Calculated properties

According to r2SCAN+SOC, a tungsten atom occupying a molybdenum lattice site (W_Mo) (site 2 of 2) in Mo2Ir5Pt in Amm2 (1 in 8) (remark: doubtful: it includes the strain energy of another functional's geometry) has a substitution energy of 0.01 eV. At the HSE06 level, a neutral palladium-site vacancy (V_Pd) in PtPd in P-6m2 (36-atom cell) shows a density of states within about 0.4 eV of the Fermi level of 1.136 states/eV per atom. According to PBEsol, Ca substituting for Y in β-Y2Si2O7 in C2/m (1 in 6) has a net spin moment of the cell of 0.957 μB and a largest spin moment on one atom of 0.162 μB. According to HSE12s, a Ca5S4Se(110) slab in C2/m (7.6 Å film) has a calculated band gap of 2.94 eV.